DFT results

Q: What does r2SCAN give for Li diffusing by the vacancy mechanism in niobium nitride [P$\bar{6}$m2] (on Nb's site, paired with a vacancy of Nb, rich limits set by the pure elements or spontaneous vacancies, ignoring other compounds) (remark: this method missed its lab check; diffusion in real samples may be far faster)?
A: The Q with thermal equilibrium vacancies (Nb-rich limit) is 5.19 eV and the Q with thermal equilibrium vacancies (N-rich limit) is 2.53 eV.

Q: What does PBEsol on r2SCAN geometries give for La diffusing by the vacancy mechanism in ScAl [Pm$\bar{3}$m] (starting from La on Al's site and a vacancy of Al, whose lowest pair has La moved to Sc's site, rich limits set by the pure elements or spontaneous vacancies, ignoring other compounds) (remark: the same calculation in r2SCAN missed its lab check; the whole cell distorts, so it may depend on the cell's size; may not be converged with the cell's size; an upper bound; diffusion in real samples may be far faster)?
A: The Q with thermal equilibrium vacancies (Sc-rich limit) is 2.59 eV and the Q with thermal equilibrium vacancies (Al-rich limit) is 3.52 eV.

Task: estimate the RPBE on r2SCAN geometries result for Rh vacancy migration in rhodium silicide [Pnma] (self-diffusion, axes b < a < c, rich limits set by the pure elements or spontaneous vacancies, ignoring other compounds) (remark: the same calculation in r2SCAN missed its lab check; diffusion in real samples may be far faster).
Answer: Q with thermal equilibrium vacancies (Rh-rich limit) 5.24 eV and Q with thermal equilibrium vacancies (Si-rich limit) 3.66 eV

Task: estimate the r2SCAN result for Be migration by the vacancy mechanism in Nb2N [P-31m] (on Nb's site, paired with a vacancy of Nb, rich limits set by the pure elements or spontaneous vacancies, ignoring other compounds) (remark: this method missed its lab check; diffusion in real samples may be far faster).
Answer: Q with thermal equilibrium vacancies (Nb-rich limit) 5.26 eV and Q with thermal equilibrium vacancies (N-rich limit) 3.68 eV